Calculated properties

At the TM level, hexagonal Ti4GaB2S in P-6m2 shows a DOS within ~0.2 eV of EF of 0.503 states/eV per atom. At the vdW-DF3-opt1 level, InBPSb in R3m (-1.5% uniaxial strain along [0001]) shows an average volume per atom of 21.6 Å^3/atom. At the vdW-DF-cx level, Pt2Mo-type MoNi2 in Immm shows a DOS within ~0.2 eV of EF of 0.722 states/eV per atom and a ⟨vF⟩ of 3.827 10⁵ m/s. According to TASK, hexagonal molybdenum dinitride in P-6m2 has a calculated direct gap Eg,dir of 1.326 eV.